Task: estimate the r²SCAN result for monoclinic PtHf (P2_1/m).
Answer: Pt-site bond length averaged over the 9 nearest neighbours 2.830 Å